compound  space group  system  theory  remark  result
Pb3CdSSe3  Imm2  sheet, 2 layers  SCAN  doubtful  electron affinity 3.7 eV
Yb2SnGe2  P4/mbm  -  HISS  -  density of electronic states g(E) within roughly 0.4 eV on either side of the Fermi level 0.313 states/eV per atom
Ti2RuRh  Fm-3m  -  r2SCAN  -  V/N 15 Å^3/atom
strontium indate (SrIn2O4)  Fd-3m, cubic  -  r2SCAN  -  isotropic aggregate VP 5.346 km s⁻¹; isotropic aggregate VS 2.275 km s⁻¹; Debye temperature from elastic wave velocities 309.3 K
Fe3Ti3AsP2  P-62m, hexagonal  -  rSCAN  -  density of electronic states g(E) within roughly 0.4 eV on either side of the Fermi level 0.663 states/eV per atom
ordered In0.2Al0.8P0.4As0.6 (010)  Cm, monoclinic  6.0 Å thick  HISS  -  calculated Eg^dir 1.514 eV
Pa3P4  I-43d  neutral H interstitial, 28-atom cell  revTPSS  -  density of electronic states g(E) within roughly 0.4 eV on either side of the Fermi level 1.217 states/eV per atom
Ga4Rh5Ti (110)  P4/mmm, tetragonal  8.3 Å thick  r²SCAN+D3(BJ)-ATM  -  density of electronic states g(E) within roughly 0.2 eV on either side of the Fermi level 0.448 states/eV per atom
ZrTiTe4  P2/m  Y substituting for Zr, 1 in 4  r²SCAN+rVV10  -  lattice constant a 6.615 Å; lattice parameter b 3.933 Å; lattice parameter c 6.828 Å; mean dopant-site bond length (CN = 6) 3.000 Å; relative change in mean atomic volume 1.811 %
L12 Pt3V  -  nickel-on-platinum substitution (Ni_Pt), substitution level 1/24  r2SCAN  doubtful  substitution energy E_sub 0.4 eV
CuNiZr4  I422, tetragonal  tantalum-on-zirconium substitution (TaZr), substitution level 1/16  LDA  -  density of electronic states g(E) within roughly 0.4 eV on either side of the Fermi level 1.191 states/eV per atom
Co3VZr2  R-3m, rhombohedral  -  r2SCAN  -  density of electronic states g(E) within roughly 0.4 eV on either side of the Fermi level 0.917 states/eV per atom